{"formula": "β-Si₃N₄(0001) functionalized with 6.0 F/nm² and 6.0 NH/nm²", "case": "one impact of a neutral 50 eV Ar atom, θi = 0°, b = 0.15 Å from H at +0.7 Å and 0.52 Å from N at −0.2 Å relative to the top, T_slab = 0 K, at max force on the projectile", "xc": "RPBE on r²SCAN geometries", "remark": "not checked against measurements; one trajectory, not a mean", "E_pot − E_pot(slab at rest, projectile at ∞) [eV]": 12.17}